Simulation summary

Te2Se in R3m, P_Se center, 1 out of 16
functional: rev-vdW-DF2
remark: doubtful: it includes the strain energy of another functional's geometry
energy of substitution: 1.21 eV

Hf5S8 in R-3m, Se_S center (3-fold site), 1 out of 16
functional: MACE-MPA-0 (machine-learned potential)
energy of substitution: 0.41 eV

Rh2PtIn in I4/mmm, Cd substituting for In, 1 in 8
functional: GGA-PBEsol
energy of substitution: 0.80 eV

YCuOSe in P4/nmm, Zn substituting for Cu, 1 in 8
functional: r²SCAN
energy of substitution: 1.33 eV

LaKSiS4 in P21, Sr_K center, 1 out of 4
functional: HSE
remark: doubtful: it includes the strain energy of another functional's geometry
energy of substitution: 0.39 eV

spinel zinc gallate in Fd-3m, Zr_Ga center, 1 out of 8
functional: PET-OMat-S (machine-learned potential)
energy of substitution: -2.10 eV

Li2Sb in P-62c, Ge_Sb center (11-fold site), 1 out of 12
functional: r2SCAN-L
remark: doubtful: it includes the strain energy of another functional's geometry
energy of substitution: 1.35 eV

Al2In6P7Sb in R3m, Sn_In center (site 2 of 6), 1 out of 18
functional: SevenNet-0+D3(BJ) (machine-learned potential)
energy of substitution: 0.21 eV

Mn5Si3-type pentatitanium trisilicide, Pb_Ti center (8-fold site), 1 out of 30
functional: GGA-PBEsol
energy of substitution: 4.24 eV

A15 SnTa3, Ir_Sn center, 1 out of 8
functional: r²SCAN
energy of substitution: -1.19 eV

B4N3P in Amm2, Si substituting for P, 1 in 8
functional: GGA-PBEsol
energy of substitution: 2.49 eV

Ir4Sc2Mg2B in I4/mmm, N_B center, 1 out of 4
functional: HSE
energy of substitution: 1.92 eV